Crystal	System	Functional	Remark	⁷¹Ga NMR quadrupolar coupling parameter C_Q [MHz]	Electric field gradient asymmetry parameter
melt-quenched amorphous InGaZnO4 (quench rate 270 K/ps)	Ga atom (bonded to 5 O at 1.82 to 2.15 Å), quenched, defect-free, sample ID 6	r2SCAN	such values missed their lab check; a learned potential made the glass	-17.4	0.61